Computed values

DD-RSH-CAM gives Mg on Y's site in YAG (Y3Al5O12) [Ia-3d] (remark: this charge state isn't settled) a nearest-neighbor Mg-O distance (charge state +3) of 1.96 Å and a Mg off-site displacement, q = +3 of 0.67 Å.